How well do first-principles methods describe CrRh2Se4 (C2/m)?

Resistivity at 300 K. Calculations give 160 μΩ cm with DFT (PBEsol). Experiment gives 1000 μΩ cm (Cr3S4 type, 298 K).